Calculated properties

Co₂P₂O₇ [P2₁/c], (010) surface plane, 14.5 Å thick layer
functional: PBEsol
remark: not the ground state
electron affinity: 5.5 eV

Y₂CF₂ [P3̄m1], (112̄0) surface plane, 9.1 Å thick layer
functional: PBEsol
electron affinity: 2.1 eV